## RuCp2 adsorbed on hydroxylated β-Ga2O3(010), with 5.8 terminal OH and 5.8 bridging OH per nm², adsorbed without dissociation, 0.73/nm²
r2SCAN+rVV10 results
net Bader charge on the adsorbate: 0.05 e
vacuum level shift on adsorption: -0.23 eV

## SiCl4 adsorbed on bare diamond(100), with symmetric dimers (2×1), coverage 0.99 per nm², intact
r2SCAN+rVV10 results
remark: a lower magnetic state wasn't used; at best metastable, as a reacted form is lower in r2SCAN+rVV10
net Bader charge on the adsorbate: -0.01 e
vacuum level shift on adsorption: -0.14 eV

## SiH₂I* on Ni–Si-terminated NiSi(111) with 1.9 preadsorbed Cp groups per nm², surface cell area 1.54 nm²
rev-vdW-DF2 results
net Bader charge on the adsorbate: -0.25 e
work function change on adsorption: 0.33 eV
highest harmonic wavenumber of the adsorbate: 2129 cm-1

## MeCp adsorbed on Si-terminated ZrSi2(021) (axes c < a < b)
rev-vdW-DF2 results
net Bader charge on the adsorbate: -0.64 e
work function change on adsorption (one adsorbate per 0.92 nm²): -0.65 eV
highest harmonic wavenumber of the adsorbate: 3120 cm-1

## CCCHCO(ads) on CoSi₂(111) with Si termination
rev-vdW-DF2 results
net Bader charge on the adsorbate: -1.79 e
work function change on adsorption (one adsorbate per 1.12 nm²): -0.18 eV
highest harmonic wavenumber of the adsorbate: 3044 cm-1

## HF adsorbed on hydroxylated α-Al2O3(0001), with 5.1 terminal OH and 5.1 bridging OH per nm², coverage 0.73 per nm², intact
r2SCAN+rVV10 results
remark: at best metastable, as a reacted form is lower in r2SCAN+rVV10
net Bader charge on the adsorbate: -0.06 e
vacuum level shift on adsorption: -0.05 eV

## MoO(acac) adsorbate on Mo(111), acac: acetylacetonate
rev-vdW-DF2 results
net Bader charge on the adsorbate: -1.75 e
work function change on adsorption (one adsorbate per 1.2 nm²): -0.35 eV
highest harmonic wavenumber of the adsorbate: 3024 cm-1

## CH₂C(CH₂)NCHC on Ni-terminated delta-Ni₂Si(100) (axes b < a < c)
rev-vdW-DF2 results
remark: the surface itself rearranges
net Bader charge on the adsorbate: -1.74 e
work function change on adsorption (one adsorbate per 1.05 nm²): -0.60 eV
highest harmonic wavenumber of the adsorbate: 3126 cm-1